DFT results

According to transition-state theory on optB88-vdW//r2SCAN+rVV10, the reaction Ta(NMe2)5 → Ta(NMe2)4* + NMe2* (Ta(NMe2)5 = pentakis(dimethylamido)tantalum) at a full inhibitor layer of butanethiol (bound by BuSH → C4H9* + S* + ½ H2; 2.7 per nm²), less one molecule per cell, on clean (110) facet of W (1.48 nm² cell, gas at 10 Pa) (remark: not checked against measurements; a product has no bond to the surface, and might desorb; from a constrained structure, not a true saddle; the inhibitors move aside, over an unknown barrier; with estimated vibrations) has a log10 k_r (reverse reaction, k_r in s⁻¹) at 250 °C of 4.6.
At the transition-state theory on optB88-vdW//r2SCAN+rVV10 level, the reaction MoO2Cl2 → MoO2Cl2* (between the inhibitors) at a full inhibitor layer of acetylacetone (enol) (bound by Hacac → C5H7O2* + ½ H2; 3.4 per nm²), less one molecule per cell, on bare (100) face of TiN (1.78 nm² cell, gas at 10 Pa) (remark: not checked against measurements; from a constrained structure, not a true saddle; the top may be a constrained point on the way into the layer; with estimated vibrations) shows a log10 k_r (reverse reaction, k_r in s⁻¹) at 400 °C of -8.9 and a log10 γ (γ = reaction probability per collision) at 400 °C of 0.0.
At the transition-state theory on HSE06-D3(BJ)//r2SCAN+rVV10 level, the reaction O-H* + RuCp2 → O-Ru(C5H5)* + CpH (RuCp2 = bis(cyclopentadienyl)ruthenium) on amorphous SiO2 with 4.1 OH/nm² (1.45 nm² cell, gas at 10 Pa) (remark: r2SCAN+rVV10 missed its lab check on sticking probabilities; includes a surface proton's move; one patch of a glass that a learned potential made; the reference surface relaxed to a lower form; the slab has a lower form) shows a log10 k_r (reverse reaction, k_r in s⁻¹) at 250 °C of 12.1.
According to transition-state theory on r2SCAN+rVV10, the reaction RuCp2 → C10H9Ru* + H* (by C-H scission; RuCp2 = bis(cyclopentadienyl)ruthenium) on clean (110) facet of Mo (1.12 nm² cell, gas at 10 Pa) (remark: this method missed its lab check on sticking probabilities; crowded by its periodic images) has a log10 k_r (reverse reaction, k_r in s⁻¹) at 250 °C of 3.7 and a log10 γ (γ = reaction probability per collision) at 250 °C of 0.0.
At the transition-state theory on HSE06-D3(BJ)//r2SCAN+rVV10 level, the reaction O-H* + HfI4 → O-HfI3* + HI at a full inhibitor layer of bis(dimethylamino)dimethylsilane (bound by SiMe2(NMe2)2 + H* → SiC4H12N* + C2H7N; 1.7 per nm²), less one molecule per cell, on amorphous HfO2 with 6.7 OH/nm² (1.19 nm² cell, gas at 10 Pa) (remark: not checked against measurements; from a constrained structure, not a true saddle; one patch of a glass that a learned potential made; other bonds change too; the top may be a constrained point on the way into the layer; with estimated vibrations) shows a log10 k_r (reverse reaction, k_r in s⁻¹) at 250 °C of 1.2.
At the transition-state theory on rev-vdW-DF2//r2SCAN+rVV10 level, the reaction [C4H10O3P]H* + Hf(NMe2)4 → [C4H10O3P]Hf(NMe2)3* + HNMe2 (Hf(NMe2)4 = tetrakis(dimethylamido)hafnium) at a full inhibitor layer of butylphosphonic acid (bound by BuPO3H2 → PC4H10O3* + ½ H2; 5.7 per nm²), less one molecule per cell, on clean (0001) facet of Ru (1.57 nm² cell, gas at 10 Pa) (remark: not checked against measurements; a chelated product may be lower; a lower path may exist; a product has no bond to the surface, and might desorb; an inhibitor lifts off the surface, over an unknown barrier; from a constrained structure, not a true saddle; the reference layer relaxed to a lower form; with estimated vibrations) shows a log10 k_r (reverse reaction, k_r in s⁻¹) at 250 °C of -0.3.